Computed values

triclinic Sr<sub>3</sub>Co<sub>3</sub>N<sub>5</sub> (space group No. 2) / r2SCAN meta-GGA / average Bader volume of Sr 17.2 Å3 / average Bader volume of Co 10.2 Å3 / average Bader volume of N 15.1 Å3